Q: What does HSE06 give for the (100) Ca2Pd2Bi surface (space group C2/c, #15) (14.6 Å slab) (remark: doubtful: this k-mesh is coarse for a metal)?
A: The work function is 2.76 eV.

Q: What does vdW-DF3-opt2 give for a sheet of ZrSnSe4 (remark: doubtful)?
A: The work function is 6.04 eV.

Task: estimate the r2SCAN result for a (010) film of Ti4In (~8 Å slab cut parallel to {001} of the tetragonal parent structure, with Al occupying the outermost In sites) (remark: doubtful).
Answer: work function 3.84 eV

Task: estimate the r2SCAN result for a (001)-oriented surface of CoSe2 (cobalt diselenide) (space group C2/m, #12) (8.0 Å slab).
Answer: work function 4.99 eV

Q: What does r2SCAN give for the (110) TaNbWMo surface (space group F-43m, #216) (9.1 Å slab)?
A: The work function is 4.66 eV.

Task: estimate the PBEsol result for the (100) MgPt5Pd2 surface (space group I4/mmm, #139) (7.8 Å slab).
Answer: work function 5.14 eV

Task: estimate the r2SCAN+rVV10 result for the (010) surface of Ni2AlP (space group P21/c) (10.9 Å film).
Answer: work function 4.83 eV

Task: estimate the WC result for the (100) Ti4TaN4 surface (space group I4/m, #87) (13.3 Å slab).
Answer: work function 2.67 eV

Task: estimate the optB88-vdW result for the (001) CaNi4Sn6 surface (space group I-42m, #121) (4.7 Å slab).
Answer: work function 4.19 eV

Q: What does HSE06 give for the (11-20) surface of MgHf2C (space group R3m) (6.5 Å film)?
A: The work function is 3.21 eV.

Q: What does PBEsol give for a (100) film of Y2RhSi2 (~13 Å thick, indexed on the ordered crystal's axes, outermost Y replaced by La)?
A: The work function is 2.92 eV.

Q: What does r2SCAN give for the (10-10) Y3NiIn2Ga3 surface (space group P-62m, #189) (18.4 Å slab)?
A: The work function is 3.59 eV.

Task: estimate the r2SCAN+rVV10 result for the (100) FeRhCo2 surface (space group I-4m2, #119) (7.2 Å slab).
Answer: work function 4.54 eV

Q: What does r2SCAN give for the (010) Zr8N2O surface (space group C2/m, #12) (11.5 Å slab)?
A: The work function is 2.97 eV.

Q: What does LDA give for the (100) SrMnNiAs2 surface (space group I-4m2, #119) (6.0 Å slab)?
A: The work function is 3.61 eV.

Q: What does PBEsol give for a (010)-oriented surface of LaAs2 (lanthanum diarsenide) (space group P21/c, #14) (10.2 Å slab)?
A: The work function is 3.42 eV.

Task: estimate the HISS result for the (110) Pt2Ni8Ga surface (space group C2/m, #12) (6.9 Å slab) (remark: doubtful).
Answer: work function 4.37 eV

Task: estimate the PBEsol result for the (11-20) TaFeGe surface (space group P63mc, #186) (8.1 Å slab) (remark: doubtful).
Answer: work function 4.64 eV

Task: estimate the PBEsol result for the (100) Pt4Cu3 surface (space group I4/mmm, #139) (5.4 Å slab).
Answer: work function 5.32 eV

Task: estimate the r2SCAN result for the (111) surface of Mg6In2N (space group Fm-3m) (5.1 Å film) (remark: doubtful).
Answer: work function 3.97 eV

Q: What does PBEsol give for the (100) Sc2Si3 surface (space group Fdd2, #43) (4.5 Å slab)?
A: The work function is 3.39 eV.

Q: What does HSE06 give for the (100) V5Ga3 surface (space group I-4m2, #119) (7.3 Å slab)?
A: The work function is 4.41 eV.

Task: estimate the vdW-DF result for the (100) surface of LuAg4 (space group I4/m) (9.9 Å film).
Answer: work function 3.80 eV

Task: estimate the HISS result for the (10-10) Sc2Zr3N4 surface (space group P-3m1, #164) (5.6 Å slab).
Answer: work function 3.62 eV